Simulation summary

Task: estimate the GFN1-xTB (tight binding) result for SnSi2Ge3 (Imm2) (+2.4% biaxial strain in the (001) plane).
Answer: minimum optical phonon frequency ω_min at the Γ point (imaginary modes negative) 55.72 cm⁻¹

Q: What does DFT-PBEsol give for WMo (Cmme) (+1.5% biaxial strain in the (001) plane, other dimensions held)?
A: The electronic DOS in a window of about ±0.2 eV centered on the Fermi energy is 0.552 states/eV per atom, the average electron speed at the Fermi level is 7.257 10⁵ m/s, the strain energy is 13.28 meV/atom and the avg. in-plane stress (+ = tension) is 9.637 GPa.